Calculated properties

Iron incorporated on the tungsten sublattice (FeW) in 2H-tungsten disulphide was studied in r2SCAN+rVV10, where its Bader charge on Fe for defect charge state q = +1 equals 0.82 e, its Bader charge on Fe for defect charge state q = 0 equals 0.91 e, its Bader charge on Fe for defect charge state q = -1 equals 0.96 e, its Bader charge on Fe for defect charge state q = -2 equals 1.02 e and its Bader charge on Fe for defect charge state q = -3 equals 1.11 e.
Within r2SCAN+rVV10, iron incorporated on the tungsten sublattice (FeW) in 2H-tungsten diselenide in P63/mmc (remark: this charge state isn't settled) is found to have a Bader charge on Fe for defect charge state q = 0 of 0.71 e.
Interstitial Fe in BN in F-43m was studied in DFT-r2SCAN, where its Bader charge on Fe for defect charge state q = +2 equals 0.74 e, its Bader charge on Fe for defect charge state q = +1 equals 0.52 e, its Bader charge on Fe for defect charge state q = 0 equals 0.41 e and its Bader charge on Fe for defect charge state q = -1 equals 0.28 e.
Within DFT-r2SCAN, Fe on Si's site in beta-Si3N4 in P63/m is found to have a Bader charge on Fe for defect charge state q = 0 of 1.60 e, a Bader charge on Fe for defect charge state q = -1 of 1.59 e and a Bader charge on Fe for defect charge state q = -2 of 1.26 e.
A top Fe atom (originally bonded to 5 O) on bare α-Fe2O3(01-12) (1.35 nm² cell) was studied in r2SCAN+rVV10, where its Bader partial charge on the iron atom equals 1.76 e and its shortest iron–surface bond length equals 1.84 Å.
Within DFT-r2SCAN, iron in an interstitial position (Fe_{i}) in GeSi3 in P-4m2 (ordered alloy) (remark: may be far off, from a poor partition) is found to have a Bader charge on Fe for defect charge state q = +1 of 0.42 e and a Bader charge on Fe for defect charge state q = 0 of 0.22 e.
Iron at a substitutional site (FeSi) in diamond cubic silicon was studied in DFT-r2SCAN (remark: may be far off, from a poor partition), where its Bader charge on Fe for defect charge state q = 0 equals 0.17 e and its Bader charge on Fe for defect charge state q = -1 equals -0.25 e.
Within DFT-r2SCAN, iron incorporated on the silicon sublattice (FeSi) in 4H-silicon carbide in P63mc (Wyckoff 2b site, 4-fold coordinated by C, mean neighbour distance 1.89 Å) is found to have a Bader charge on Fe for defect charge state q = +2 of 1.11 e, a Bader charge on Fe for defect charge state q = -1 of 1.21 e and a Bader charge on Fe for defect charge state q = -2 of 1.00 e.
Interstitial Fe in monoclinic ZrO2 in P21/c was studied in DFT-r2SCAN (remark: this charge state isn't settled), where its Bader charge on Fe for defect charge state q = +2 equals 1.18 e and its Bader charge on Fe for defect charge state q = +1 equals 0.95 e.
Within DFT-r2SCAN, Fe on Cu's site in Cu2O in Pn-3m is found to have a Bader charge on Fe for defect charge state q = +1 of 1.01 e and a Bader charge on Fe for defect charge state q = 0 of 0.79 e.
Iron in an interstitial position (Fe_{i}) in zinc-blende aluminum arsenide in F-43m was studied in DFT-r2SCAN, where its Bader charge on Fe for defect charge state q = +2 equals 0.67 e, its Bader charge on Fe for defect charge state q = +1 equals 0.26 e and its Bader charge on Fe for defect charge state q = 0 equals -0.17 e.
Iron incorporated on the gallium sublattice (FeGa) in hexagonal gallium(III) nitride was studied in DFT-r2SCAN, where its Bader charge on Fe for defect charge state q = +2 equals 1.57 e, its Bader charge on Fe for defect charge state q = +1 equals 1.56 e, its Bader charge on Fe for defect charge state q = 0 equals 1.54 e and its Bader charge on Fe for defect charge state q = -1 equals 1.20 e.
Fe on Y's site in YAl3N4 in Cm (an ordered alloy) was studied in DFT-r2SCAN, where its Bader charge on Fe for defect charge state q = +2 equals 1.50 e, its Bader charge on Fe for defect charge state q = +1 equals 1.49 e, its Bader charge on Fe for defect charge state q = 0 equals 1.47 e and its Bader charge on Fe for defect charge state q = -1 equals 1.14 e.
Fe on Al's site in α-AlF3 in R-3c was studied in DFT-r2SCAN, where its Bader charge on Fe for defect charge state q = +2 equals 2.30 e, its Bader charge on Fe for defect charge state q = +1 equals 2.26 e, its Bader charge on Fe for defect charge state q = 0 equals 2.15 e and its Bader charge on Fe for defect charge state q = -1 equals 1.61 e.
Iron incorporated on the aluminum sublattice (FeAl) in ScAl7N8 (scandium aluminum nitride) in Cm (chemically ordered alloy, 2a site, 4 N neighbors, mean bond length 1.91 Å) was studied in DFT-r2SCAN, where its Bader charge on Fe for defect charge state q = +3 equals 1.56 e, its Bader charge on Fe for defect charge state q = +2 equals 1.55 e, its Bader charge on Fe for defect charge state q = +1 equals 1.54 e, its Bader charge on Fe for defect charge state q = 0 equals 1.51 e, its Bader charge on Fe for defect charge state q = -1 equals 1.16 e and its Bader charge on Fe for defect charge state q = -2 equals 0.70 e.